Calculated properties

r²SCAN predicts that Mg substituting for Co at the Σ11 (113)[1-10] symmetric tilt grain boundary in fluorite CoSi2 (substituting on the most open Co site, one solute atom per 0.94 nm²) (remark: not checked against measurements) has an E_seg relative to a substitutional site in bulk CoSi₂ (negative if bound) of -1.57 eV.